[PBE+D3(BJ)] P2S3 (diphosphorus trisulfide) (P-1), freestanding sheet, 1 layer: enthalpy of formation = -0.13 eV/atom
[GGA-PBEsol] Cd4Hg4Te3SSe4 (R3m): enthalpy of formation = -0.30 eV/atom
[SevenNet-l3i5 (machine-learned potential)] AlInPAs (I212121): enthalpy of formation = -0.41 eV/atom
[SevenNet-0 (machine-learned potential)] ilmenite-type zinc metasilicate (R-3): enthalpy of formation = -2.16 eV/atom; vs lab value: ZnSiO3 (phase not stated): formation enthalpy -1263 kJ/mol (298 K)